Formula	Symmetry	Method	Work function φ [eV]
(001) Zr2Cu2Si3 surface	P4/nmm	r²SCAN	5.01